Computed values

- tetragonal BaNiSi (No. 129): r²SCAN formation energy -0.52 eV per atom
- orthorhombic WMo2NbC4 (No. 44): GGA-PBEsol formation energy -0.22 eV per atom
- monoclinic Ru3CuNiAl5 (No. 6): GGA-PBEsol formation energy -0.64 eV per atom
- monoclinic TiAu9 (No. 12): PET-OMat-S (machine-learned potential) formation energy -0.15 eV per atom
- orthorhombic PtTe5 (No. 65): HSE (remark: doubtful: it includes the strain energy of another functional's geometry) formation energy -0.17 eV per atom
- Mo2CoNiGe2 (Pmc21): PET-OMat-S (machine-learned potential) formation energy -0.17 eV per atom
- Sr2NiCu (P63/mmc): HSE (remark: doubtful: it includes the strain energy of another functional's geometry) formation energy -0.04 eV per atom
- rhombohedral Sb2ScAlO6 (No. 160): HSE formation energy -2.30 eV per atom
- LiAgGa2S4 (I-4): rSCAN formation energy -0.93 eV per atom
- tetragonal ZrTiCoPd (No. 99): DFT-LDA (remark: doubtful: it includes the strain energy of another functional's geometry) formation energy -0.52 eV per atom
- monoclinic ordered Pt5In2.5Ga0.5 (No. 10): PET-OMat-S (machine-learned potential) formation energy -0.44 eV per atom
- tetragonal Pd8Sn (No. 139): r²SCAN formation energy -0.25 eV per atom
- Ca3ZnAl3Sn2 (P-62m): GGA-PBEsol formation energy -0.44 eV per atom
- La2RuZn4 (P4/nmm): GGA-PBEsol formation energy -0.33 eV per atom
- orthorhombic V2Ru (No. 63): SevenNet-0 (machine-learned potential) formation energy -0.26 eV per atom
- cubic ScNbRuRh (No. 216): vdW-DF-cx (remark: doubtful: it includes the strain energy of another functional's geometry) formation energy -0.52 eV per atom